DFT results

[PBEsol] Pb2TeSe (space group P4/mmm) (remark: doubtful: the cell and its end members may not have kept one structure): enthalpy of mixing ΔH_mix from the Fm-3m end members PbSe and PbTe = 32.39 meV/atom
[PBE] Pb4TeSe3 (space group Pm-3m, #221) (remark: doubtful: it includes the strain energy of another functional's geometry): enthalpy of mixing ΔH_mix from the Fm-3m end members PbSe and PbTe = 25.95 meV/atom